According to r2SCAN meta-GGA, Nb3Te in Pm-3n has an abs. cross section per particle volume (small sphere in water, 400–700 nm) of 8.7 μm²/μm³ and an abs. cross section per particle volume (small sphere in water, 700–1350 nm) of 3.0 μm²/μm³.

At the r2SCAN meta-GGA level, tantalum monophosphide in I4₁md shows an abs. cross section per particle volume (small sphere in water, 400–700 nm) of 10 μm²/μm³ and an abs. cross section per particle volume (small sphere in water, 700–1350 nm) of 4.2 μm²/μm³.

At the r2SCAN meta-GGA level, Y₅Bi in Cmmm shows an abs. cross section per particle volume (small sphere in water, 400–700 nm) of 19 μm²/μm³ and an abs. cross section per particle volume (small sphere in water, 700–1350 nm) of 6.2 μm²/μm³.

According to r2SCAN meta-GGA, CaHfPt in P4/nmm has an abs. cross section per particle volume (small sphere in water, 400–700 nm) of 23 μm²/μm³ and an abs. cross section per particle volume (small sphere in water, 700–1350 nm) of 8.9 μm²/μm³.

At the r2SCAN meta-GGA level, VRhIr6 in P4/mmm shows an abs. cross section per particle volume (small sphere in water, 400–700 nm) of 6.8 μm²/μm³ and an abs. cross section per particle volume (small sphere in water, 700–1350 nm) of 2.3 μm²/μm³.

According to r2SCAN meta-GGA, Ba₂Ag₇Ga₂ in C2/m has an abs. cross section per particle volume (small sphere in water, 400–700 nm) of 28 μm²/μm³ and an abs. cross section per particle volume (small sphere in water, 700–1350 nm) of 4.6 μm²/μm³.

At the r2SCAN meta-GGA level, BaZn₂GaP in I4mm shows an abs. cross section per particle volume (small sphere in water, 400–700 nm) of 12 μm²/μm³ and an abs. cross section per particle volume (small sphere in water, 700–1350 nm) of 5.3 μm²/μm³.

According to r2SCAN meta-GGA, Ni₆GeSb in P4/mmm has an abs. cross section per particle volume (small sphere in water, 400–700 nm) of 19 μm²/μm³ and an abs. cross section per particle volume (small sphere in water, 700–1350 nm) of 2.6 μm²/μm³.

At the r2SCAN meta-GGA level, FePd₂ in I4/mmm shows an abs. cross section per particle volume (small sphere in water, 400–700 nm) of 14 μm²/μm³ and an abs. cross section per particle volume (small sphere in water, 700–1350 nm) of 5.5 μm²/μm³.

At the r2SCAN meta-GGA level, YHf₃Al₈ in R3m shows an abs. cross section per particle volume (small sphere in water, 400–700 nm) of 11 μm²/μm³ and an abs. cross section per particle volume (small sphere in water, 700–1350 nm) of 3.2 μm²/μm³.

At the r2SCAN meta-GGA level, SrMg₂In₂ in P4/nmm shows an abs. cross section per particle volume (small sphere in water, 400–700 nm) of 17 μm²/μm³ and an abs. cross section per particle volume (small sphere in water, 700–1350 nm) of 6.9 μm²/μm³.

At the r2SCAN meta-GGA level, Rh₇Pt₃ in C2/m shows an abs. cross section per particle volume (small sphere in water, 400–700 nm) of 7.1 μm²/μm³ and an abs. cross section per particle volume (small sphere in water, 700–1350 nm) of 1.5 μm²/μm³.